Calculated properties

[r²SCAN] TiFeGe in P-62m: magnetic moment = 0.00 μ_B/atom
[r²SCAN] NbNi4 in Imma: magnetic moment = 0.00 μ_B/atom
[r2SCAN+U] Sr3Cr2HfO9 in C2: magnetic moment = 0.00 μ_B/atom
[r²SCAN] Cr3Fe2Si2 in R3m: magnetic moment = 0.33 μ_B/atom
[r²SCAN] Co3NiAs4 in Pm: magnetic moment = 0.24 μ_B/atom
[r2SCAN+rVV10] C20H40CuN6O6 in P-1: magnetic moment = 0.01 μ_B/atom
[r²SCAN] Fe2Pt9Ag in P4/mmm: magnetic moment = 0.81 μ_B/atom
[r²SCAN] Y2CoRhAl in Imm2: magnetic moment = 0.00 μ_B/atom
[r²SCAN] TaCoAs in Pnma: magnetic moment = 0.26 μ_B/atom
[r²SCAN] Ti4Pt2O in Fd-3m: magnetic moment = 0.14 μ_B/atom
[r2SCAN+rVV10] Ni2AsSe2 in P63/mmc: magnetic moment = 0.00 μ_B/atom
[r2SCAN+U] KMnH2BP2O9 in P21/c: magnetic moment = 0.00 μ_B/atom
[r²SCAN] Sc2Co2Cu in P4/mbm: magnetic moment = 0.31 μ_B/atom
[r²SCAN] MgZn2-type ThMn2: magnetic moment = 0.05 μ_B/atom
[r2SCAN+U] Li4AgCu3F12 in Im-3: magnetic moment = 0.10 μ_B/atom
[r2SCAN+U] Mg3FeO4 in C2/m: magnetic moment = 0.00 μ_B/atom
[r2SCAN+U] HfVO4 in I41md: magnetic moment = 0.17 μ_B/atom
[r²SCAN] MoNi4Pd3 in I4/mmm: magnetic moment = 0.00 μ_B/atom
[r²SCAN] ZrMn2Ni9 in P4/mmm: magnetic moment = 0.94 μ_B/atom
[r2SCAN+U+rVV10] K2MoBr5Cl in C2: magnetic moment = 0.00 μ_B/atom
[r²SCAN] VRh3Pt12 in P4/mmm: magnetic moment = 0.22 μ_B/atom
[r²SCAN] Eu3NpO7 in P-1: magnetic moment = 1.73 μ_B/atom
[r²SCAN] La4RuSn3 in Pmm2: magnetic moment = 0.10 μ_B/atom
[r²SCAN] Cr2IrPt in Pmm2: magnetic moment = 0.00 μ_B/atom